Calculated properties

Crystal & Space group & System & Functional & Remark & Result \\
\hline
RhH(CO)$_{3}$* → RhH(CO)$_{2}$* + CO* on Rh(111) & - & - & harmonic transition-state theory on r²SCAN+rVV10//rev-vdW-DF2 & the same calculation in rev-vdW-DF2 missed its lab check on barriers; the slab's lower magnetic state isn't used & log10(k$_{f}$/s⁻¹) at 200 °C 10.5; log10(k$_{f}$/s⁻¹) at 300 °C 10.9; log10(k$_{f}$/s⁻¹) at 400 °C 11.2; log₁₀(k_−1/s⁻¹), reverse step, per site with θ = 1 for each reacting adsorbate, T = 300 °C 7.0 \\
interstitial H in amorphous InGaZnO4 of low density (5.24 g/cm³) & - & mean over sites & HISS + transition-state theory with r²SCAN prefactors & a learned potential made the glass; not checked against measurements & common logarithm of the proton jump frequency in s⁻¹ from one O to another over the lowest barrier, charge state +1, at 100 °C 3.5; common logarithm of the proton jump frequency in s⁻¹ from one O to another over the lowest barrier, charge state +1, at 250 °C 6.2; common logarithm of the proton jump frequency in s⁻¹ from one O to another over the lowest barrier, charge state +1, at 400 °C 7.7 \\
amorphous mixed oxide of indium, gallium and zinc in the atomic proportions 1:1:2 & - & Zn atom (bonded to 4 O at 1.96 to 2.05 Å), no defects, quench #5 & r2SCAN & such values missed their lab check; a learned potential made the glass & ⁶⁷Zn NMR quadrupolar coupling parameter C_Q 22.5 MHz; electric-field-gradient (EFG) asymmetry η 0.66 \\
V_Bi point defect in a suspended BiOCl monolayer & - & - & HSE06 & the same atoms are lower as another defect; such sites, shapes and spins missed their lab check & net spin magnetic moment (q = 0) 1 μ_B; net spin magnetic moment (q = -1) 0.0 μ_B; net spin magnetic moment (q = -2) 1 μ_B \\
uncovered Cu(111) surface & - & etch step SF6(g) → F (on 2 Cu) + F (on 3 Cu) + SF4 (on 1 Cu), where the SF4 is held only through its F, with no bond from its S to the surface (SF6 breaking its S-F bond), lateral cell area of 0.88 nm² & rev-vdW-DF2//r²SCAN+rVV10 & not checked against measurements & reactant adsorption energy before reaction (negative means binding) -0.17 eV; ΔE$_{rxn}$ (separated reactants → product) -1.94 eV \\
gas-phase reaction GeMe3(NH2) → GeMe3 + NH2 & - & - & a collision-limit estimate on PBE0-D3(BJ) & not checked against measurements & log10 of an upper bound on the high-pressure rate constant in s⁻¹ at 200 °C -21.5; log10 of an upper bound on the high-pressure rate constant in s⁻¹ at 300 °C -14.7; log10 of an upper bound on the high-pressure rate constant in s⁻¹ at 400 °C -9.9 \\
SiH$_{3}$ loss from the ring (cyclo[CH(SiH$_{3}$)CHCHCHCH]* → (Cp)* + SiH$_{3}$*) on the Si-terminated (011) face of IrSi with axes b < a < c & - & - & optB88-vdW//rev-vdW-DF2 & not checked against measurements & reaction energy at infinite separation of the adsorbed species -0.73 eV \\
gas-phase reaction Zr(CF3)(OMe)3 → Zr(OMe)3 + CF3 & - & - & PBE0-D3(BJ) & not checked against measurements & reaction enthalpy for bond cleavage at 298 K 295.2 kJ/mol; ΔS$_{rxn}$ at 298 K and 1 bar 187 J/(mol K) \\
Si(110), with one H on each top Si atom & - & C atom (in C2H5O2; bonded to 3 H and C) of reacted acetic acid (turned into C2H5O2 (with H from the slab, on Si)), coverage 0.80 per nm² & r²SCAN on r²SCAN+rVV10 geometries & other products may be lower & atoms-in-molecules (AIM) charge on C in the ground state -0.02 e; Q$_{Bader}$ of C (final state, incl. core-hole charge) -1.13 e; core-hole-induced increase in the adsorbate's Bader electron count (overestimates CT) 0.12 \\
gas-phase reaction La(NMe2)3 + NH3 → La(NH2)(NMe2)2 + HNMe2 & - & - & transition-state theory on PBE0-D3(BJ) & not checked against measurements; the saddle lies below the separated products; the reactants first form a complex; the barrier from the reactants' complex may be much higher & log10 of the rate per molecule in s⁻¹ at a co-reactant partial pressure of 100 Pa and 300 °C 6.3; log10 of the rate per molecule in s⁻¹ at a co-reactant partial pressure of 100 Pa and 400 °C 5.8 \\
AlMo$_{3}$ & #223 & interstitial hydrogen diffusion, over-barrier hopping only, P_H$_{2}$ = 1 bar, extrapolated from the dilute limit, compound precipitation ignored & r²SCAN+rVV10 + harmonic transition-state theory on rescaled r²SCAN geometries and vibrations & not checked against measurements & log10 permeability in atoms/(m·s) at 100 °C 7.9; log10 permeability in atoms/(m·s) at 400 °C 12.8; log10 permeability in atoms/(m·s) at 800 °C 15.1 \\
reaction IrCl(CO)3(g) + HCOOH(g) → Ir(s) + CO2(g) + 3 CO(g) + 1/2 H2(g) + HCl(g) & - & - & optB88-vdW//rev-vdW-DF2 & this method missed its lab check, putting depositions too far uphill & reaction energy (electronic) 1.94 eV; ΔG$_{rxn}$ (200 °C, each gas at 1 bar) -0.55 eV; ΔG$_{rxn}$ (300 °C, each gas at 1 bar) -1.00 eV; ΔG$_{rxn}$ (400 °C, each gas at 1 bar) -1.45 eV \\
amorphous mixed oxide of indium, gallium and zinc in the atomic proportions 2:1:2 & - & O atom (bonded to 1 In, 1 Ga and 2 Zn; 3.45 Å from the defect) at interstitial H (charge -1; as a hydroxyl; nearest metals Ga at 2.5 Å, Ga at 2.6 Å, Zn at 2.7 Å, Zn at 2.7 Å and Zn at 3.0 Å) & r2SCAN & such values missed their lab check; a learned potential made the glass; it may ionize in a larger cell; metals trap two of the electrons, and in HSE06 such forms are almost never as stable as charge +1; includes a lasting rearrangement of the glass & C_Q (e²qQ/h) of ¹⁷O -1.51 MHz; electric-field-gradient (EFG) asymmetry η 0.71 \\
reaction Hf(N(CH3)2)(NH2)* → Hf(HN(CH3)2)(NH)* on Hf/N-terminated HfN(100) & - & - & harmonic transition-state theory on rev-vdW-DF2 & this method missed its lab check on barriers; the program warned about an electronic state & log10(k$_{f}$/s⁻¹) at 200 °C -7.1; log10(k$_{f}$/s⁻¹) at 300 °C -3.4; log10(k$_{f}$/s⁻¹) at 400 °C -0.8; lg(k$_{rev}$/s⁻¹) at 300 °C 5.7 \\
CHC on the Si-terminated (021) facet of TiSi$_{2}$ in the C49 structure (axis convention a < c < b) & - & - & RPBE//rev-vdW-DF2 & the same calculation in rev-vdW-DF2 missed its lab check & E$_{form}$ using CH$_{4}$ gas and H$_{2}$ gas as references 3.30 eV \\
gaseous Se(OH) & - & name: hydroxoselenium & CCSD(T)//ωB97X-D3(BJ) & not checked against measurements & vertical ionization energy 9.24 eV; adiabatic ionization energy 9.14 eV; vertical EA 1.57 eV; EA_ad 1.77 eV; vertical detachment energy of the anion 1.87 eV \\
amorphous Al2O3 with 7.2 OH per nm² & - & MoCl5 adsorbed on a full inhibitor layer of trichloro(propyl)silane (bound by Si(nPr)Cl3 + H* → SiC3H7Cl2* + HCl; 2.7 per nm²), 1.11 nm² cell, gas at 10 Pa & transition-state theory on r²SCAN+rVV10 & not checked against measurements; one patch of a glass that a learned potential made; the slab has a lower form; with estimated vibrations & log10(equilibrium coverage) of the molecularly adsorbed species at 400 °C, as a fraction of sites and with reactions neglected -7.3 \\
bare (111)-oriented platinum surface & - & surface Pt atom (bonded to 9 Pt, and to Si of the adsorbate; 0.2 Å above the adsorbate-free surface's top heavy atom) beside reacted SiMe3Cl (split into C3H9Si (on Pt) and Cl (on Pt)), surface coverage 0.94 nm⁻² & r²SCAN on r²SCAN+rVV10 geometries & other products may be lower & atoms-in-molecules (AIM) charge on Pt in the ground state -0.51 e; Q$_{Bader}$ of Pt (final state, incl. core-hole charge) -0.40 e \\
Ta$_{3}$S$_{2}$ & #39 & structure optimized with r2SCAN, axes chosen so that b > a > c & HSE06 & its Fermi surface is small, so slight doping could change this greatly; it may really have a gap in this method & a-axis ρ₀λ figure of merit in the constant-mean-free-path approximation 472 ×10⁻¹⁶ Ω m²; (ρ₀λ)_b, constant mean free path 2560 ×10⁻¹⁶ Ω m²; ρλ along the c axis at constant λ 374 ×10⁻¹⁶ Ω m²; resistivity × mean free path (constant MFP, based on direction-averaged conductivity) 578 ×10⁻¹⁶ Ω m² \\
wurtzite-type ZnO containing 4.17 at.% substitutional sulfur on an anion basis & - & Zn$_{48}$O$_{46}$S$_{2}$ periodic cell, no epitaxial constraint, relaxed lattice, free of domain walls & LDA & the same calculation in r2SCAN+rVV10 missed its lab check & piezoelectric strain coefficient d$_{33}$ 11.4 pm/V; piezoelectric strain coefficient d$_{31}$ -5.8 pm/V; piezoelectric strain coefficient d$_{15}$ -13.7 pm/V; thin-film piezoelectric coefficient d33,f along c, substrate-clamped 5.51 pm/V \\
H-elimination step cyclo[C(CHC)CCCHCHCH]* → cyclo[C(CC)CCCHCHCH]* + H* on an Mo(321) slab & - & - & rev-vdW-DF2 & not checked against measurements & reaction energy at infinite separation of the adsorbed species -0.19 eV \\
a bilayer of WSSe (S-W-Se from the bottom) on MoSSe (S-Mo-Se from the bottom) in AbA CaC stacking & - & sites lettered from the bottom, anions in capitals, strained to a common lattice & LDA & not checked against measurements & VBM energy with the top-side vacuum level set to zero -4.653 eV; CB edge position vs. top vacuum level -3.606 eV \\
bare W(110) & - & chlorotrimethylsilane adsorbed, 1.13 nm² cell, gas at 10 Pa & transition-state theory on rev-vdW-DF2//r²SCAN+rVV10 & this method missed its lab check on desorption & log10(equilibrium coverage) of the molecularly adsorbed species at 250 °C, as a fraction of sites and with reactions neglected -6.1 \\
N_O in amorphous In-Ga-Zn-O (In:Ga:Zn = 3:1:2) & - & site-averaged, E$_{F}$ at the CBM, relative to ½N$_{2}$ and ½O$_{2}$ & HSE06 (relaxed in HSE06) & a learned potential made the glass; not checked against measurements, and a related check on crystals missed & defect formation energy E^f[X^q] for q = +1 5.22 eV; defect formation energy E^f[X^q] for q = 0 4.69 eV; defect formation energy E^f[X^q] for q = -1 4.06 eV \\